Simulation summary

- WTeSe, sheet: rev-vdW-DF2 computed E<sub>g</sub> 1.3 eV
- HfTiSi<sub>2</sub> (space group Pmc2<sub>1</sub>, no. 26): GGA-PBEsol computed E<sub>g</sub> 0.0 eV